First-principles data

When VAu6Zn (space group P4/mmm) is calculated with r²SCAN, the states at Fermi level with spin-orbit coupling is 0.38 per eV per atom. We ran r²SCAN on Mg2PdAl (space group P63/mmc) and found that its states at the Fermi level is 0.28 per eV per atom. We ran r²SCAN on SrYZn2 (space group P4/mmm) and found that its formation energy is -0.28 eV/atom. We ran r²SCAN on Tb2Pd2Pb (space group P4/mbm) and found that its states at the Fermi level is 0.52 per eV per atom.